Within HISS, O vacancy with added S near the amorphous Al2O3/amorphous InGaZnO4 interface (in the amorphous InGaZnO4, 0.7 Å away from interface 2) (remark: one site in one model; a lower structure may be missing; includes a wider rearrangement of the stack; an unsure charge correction; not checked against measurements) is found to have a passivation reaction energy (negative if exothermic) exchanging atoms with orthorhombic S8 (Fermi level at mid-gap of amorphous InGaZnO4) of -1.31 eV and a ΔE for passivation by H2S with H2 released, negative if exothermic, EF at mid-gap of a-InGaZnO4 of -0.82 eV.